Calculated properties

We ran harmonic transition-state theory on RPBE//rev-vdW-DF2 on the reaction AlH3Cl* → AlH3* + Cl* on Al-terminated Al3Ti(110) and found that its log10 of the forward rate constant in s⁻¹ (200 °C) is 9.1, its log10 of the forward rate constant in s⁻¹ (300 °C) is 9.7, its log10 of the forward rate constant in s⁻¹ (400 °C) is 10.2 and its log10 of the backward rate constant in s⁻¹ (300 °C, per site at unit coverages) is 10.6.
When the surface step CH₃CH₂OH* + F* → CH₃CH₂O* + HF* on the (0001) face of ruthenium is calculated with harmonic transition-state theory on optB88-vdW//rev-vdW-DF2 (remark: the same calculation in rev-vdW-DF2 missed its lab check on barriers; a lower minimum lies just before the saddle), the log10 of the forward rate constant in s⁻¹ (200 °C, per site at unit coverages) is 11.6, the log10 of the forward rate constant in s⁻¹ (300 °C, per site at unit coverages) is 11.8 and the log10 of the forward rate constant in s⁻¹ (400 °C, per site at unit coverages) is 12.0.
We ran harmonic transition-state theory on optB88-vdW//rev-vdW-DF2 on protonation of adsorbed acac by CH₃CH₂OH* to form Hacac* and CH₃CH₂O* on Ir(111) (Hacac: acetylacetone (enol), acac: acetylacetonate) (remark: the same calculation in rev-vdW-DF2 missed its lab check on barriers; the saddle is only one stage's, and another may be higher; DFT didn't follow the whole path) and found that its log10 of the forward rate constant in s⁻¹ (200 °C, per site at unit coverages) is 10.1, its log10 of the forward rate constant in s⁻¹ (300 °C, per site at unit coverages) is 10.6 and its log10 of the forward rate constant in s⁻¹ (400 °C, per site at unit coverages) is 11.0.
We ran harmonic transition-state theory on rev-vdW-DF2 on the reaction Al(CH3CH(CH2)CH3)2(N(CH3)2)* → Al(CH3CH(CH2)CH3)(N(CH3)2)* + CH3CH(CH2)CH3* on Al/Sc-terminated Al3Sc(111) (remark: this method missed its lab check on barriers) and found that its log10 of the forward rate constant in s⁻¹ (200 °C) is 7.3, its log10 of the forward rate constant in s⁻¹ (300 °C) is 8.3, its log10 of the forward rate constant in s⁻¹ (400 °C) is 9.0, its log10 of the backward rate constant in s⁻¹ (300 °C, per site at unit coverages) is 6.2 and its log10 of the reaction probability per collision from the gas (300 °C) is 0.0.
When NiSi(111), Ni/Si-terminated: cyclo[C(CCH₃)CCHCHCH]* → cyclo[C(CCH₂)CCHCHCH]* + H* is calculated with harmonic transition-state theory on rev-vdW-DF2 (remark: this method missed its lab check on barriers), the log10 of the forward rate constant in s⁻¹ (200 °C) is 3.5, the log10 of the forward rate constant in s⁻¹ (300 °C) is 5.0, the log10 of the forward rate constant in s⁻¹ (400 °C) is 6.0 and the log10 of the backward rate constant in s⁻¹ (300 °C, per site at unit coverages) is 3.3.
We ran harmonic transition-state theory on optB88-vdW//rev-vdW-DF2 on the reaction cyclo[CH(Si)CHCHCHCH]* → (Cp)* + Si* on Si-terminated IrSi(011) (axes b < a < c) (remark: the same calculation in rev-vdW-DF2 missed its lab check on barriers) and found that its log10 of the forward rate constant in s⁻¹ (200 °C) is 7.3, its log10 of the forward rate constant in s⁻¹ (300 °C) is 8.4, its log10 of the forward rate constant in s⁻¹ (400 °C) is 9.2 and its log10 of the backward rate constant in s⁻¹ (300 °C, per site at unit coverages) is 8.9.
When AlH₂(acac)* → AlH₂* + acac* on NiAl(110) (Al/Ni termination) (acac: acetylacetonate) is calculated with harmonic transition-state theory on r2SCAN+rVV10//rev-vdW-DF2 (remark: the same calculation in rev-vdW-DF2 missed its lab check on barriers), the log10 of the forward rate constant in s⁻¹ (200 °C) is -4.7, the log10 of the forward rate constant in s⁻¹ (300 °C) is -1.6, the log10 of the forward rate constant in s⁻¹ (400 °C) is 0.5, the log10 of the backward rate constant in s⁻¹ (300 °C, per site at unit coverages) is 8.4 and the log10 of the reaction probability per collision from the gas (300 °C) is 0.0.
We ran harmonic transition-state theory on optB88-vdW//rev-vdW-DF2 on the bond scission of adsorbed COOH that gives CO* and OH* on the Al-terminated (100) surface of RuAl (remark: the same calculation in rev-vdW-DF2 missed its lab check on barriers) and found that its log10 of the forward rate constant in s⁻¹ (200 °C) is 7.2, its log10 of the forward rate constant in s⁻¹ (300 °C) is 8.1, its log10 of the forward rate constant in s⁻¹ (400 °C) is 8.8 and its log10 of the backward rate constant in s⁻¹ (300 °C, per site at unit coverages) is 3.0.
We ran harmonic transition-state theory on RPBE//rev-vdW-DF2 on the reaction W(OH)Cl4* + H* → WCl4* + H2O* on W(110) (remark: only an estimate, as no saddle converged) and found that its log10 of the forward rate constant in s⁻¹ (200 °C, per site at unit coverages) is -0.4, its log10 of the forward rate constant in s⁻¹ (300 °C, per site at unit coverages) is 2.2, its log10 of the forward rate constant in s⁻¹ (400 °C, per site at unit coverages) is 4.1 and its log10 of the backward rate constant in s⁻¹ (300 °C, per site at unit coverages) is 8.1.
We ran harmonic transition-state theory on r2SCAN+rVV10//rev-vdW-DF2 on the reaction MoF2* → MoF* + F* on Mo(110) precovered with 10.7 C per nm² (1.12 nm² cell) (remark: the same calculation in rev-vdW-DF2 missed its lab check on clean surfaces' barriers; the surface itself rearranges; the layer rearranges into a higher form than its reference, and a lower one may exist; the layer has a lower arrangement that the search missed; may include a further rebuilding of the surface; the saddle is mainly another motion than the bond's breaking) and found that its log10 of the forward rate constant in s⁻¹ (200 °C) is 7.4, its log10 of the forward rate constant in s⁻¹ (300 °C) is 8.3 and its log10 of the forward rate constant in s⁻¹ (400 °C) is 9.0.
When HCl_ads → Cl_ads + H_ads on CoSi₂(110), Co/Si-terminated is calculated with harmonic transition-state theory on r2SCAN+rVV10//rev-vdW-DF2 (remark: the same calculation in rev-vdW-DF2 missed its lab check on barriers), the log10 of the forward rate constant in s⁻¹ (200 °C) is 11.6, the log10 of the forward rate constant in s⁻¹ (300 °C) is 11.6, the log10 of the forward rate constant in s⁻¹ (400 °C) is 11.6, the log10 of the backward rate constant in s⁻¹ (300 °C, per site at unit coverages) is 1.5 and the log10 of the reaction probability per collision from the gas (300 °C) is -0.2.
When the reaction CH3C(CH2)(CH3)N* → CH3C(CH2)CH3* + N* on Al-terminated Al3Ta(110) is calculated with harmonic transition-state theory on r2SCAN+rVV10//rev-vdW-DF2 (remark: the same calculation in rev-vdW-DF2 missed its lab check on barriers), the log10 of the forward rate constant in s⁻¹ (200 °C) is 5.6, the log10 of the forward rate constant in s⁻¹ (300 °C) is 7.0, the log10 of the forward rate constant in s⁻¹ (400 °C) is 8.0 and the log10 of the backward rate constant in s⁻¹ (300 °C, per site at unit coverages) is 7.9.
When the reaction chd* → cyclo[CH2CHCHCHCHCH]* + H* on Si-terminated Mo5Si3(110) (chd: 1,3-cyclohexadiene) is calculated with harmonic transition-state theory on optB88-vdW//rev-vdW-DF2 (remark: the same calculation in rev-vdW-DF2 missed its lab check on barriers; the barrier may be too low, as DFT didn't follow the whole path), the log10 of the forward rate constant in s⁻¹ (200 °C) is 4.4, the log10 of the forward rate constant in s⁻¹ (300 °C) is 6.0, the log10 of the forward rate constant in s⁻¹ (400 °C) is 7.1, the log10 of the backward rate constant in s⁻¹ (300 °C, per site at unit coverages) is 6.5 and the log10 of the reaction probability per collision from the gas (300 °C) is 0.0.
We ran harmonic transition-state theory on optB88-vdW//rev-vdW-DF2 on H₂O* → OH* + H* on Rh(111) already carrying 11.9 × 10¹⁴ O adatoms/cm² (1.01 nm² of surface per periodic cell) (remark: the same calculation in rev-vdW-DF2 missed its lab check on clean surfaces' barriers) and found that its log10 of the forward rate constant in s⁻¹ (200 °C) is -2.4, its log10 of the forward rate constant in s⁻¹ (300 °C) is 0.2, its log10 of the forward rate constant in s⁻¹ (400 °C) is 2.1, its log10 of the backward rate constant in s⁻¹ (300 °C, per site at unit coverages) is 12.4 and its log10 of the reaction probability per collision from the gas (300 °C, if the layer doesn't block it) is -9.9.
When the reaction CH3CH* → CH3* + CH* on Si-terminated C54-TiSi2(111) is calculated with harmonic transition-state theory on RPBE//rev-vdW-DF2, the log10 of the forward rate constant in s⁻¹ (200 °C) is -4.6, the log10 of the forward rate constant in s⁻¹ (300 °C) is -1.4, the log10 of the forward rate constant in s⁻¹ (400 °C) is 0.8 and the log10 of the backward rate constant in s⁻¹ (300 °C, per site at unit coverages) is -2.6.
When the reaction Ta((CH3)3CN)(N(CH3)2)(NH)* → Ta((CH3)3CN)(NH)* + N(CH3)2* on N-terminated ε-TaN(10-11) is calculated with harmonic transition-state theory on r2SCAN+rVV10//rev-vdW-DF2 (remark: the same calculation in rev-vdW-DF2 missed its lab check on barriers; the saddle has no imaginary mode on a rigid slab; the barrier may be too low, as DFT didn't follow the whole path), the log10 of the forward rate constant in s⁻¹ (200 °C) is -0.9, the log10 of the forward rate constant in s⁻¹ (300 °C) is 1.4, the log10 of the forward rate constant in s⁻¹ (400 °C) is 2.9 and the log10 of the backward rate constant in s⁻¹ (300 °C, per site at unit coverages) is 4.6.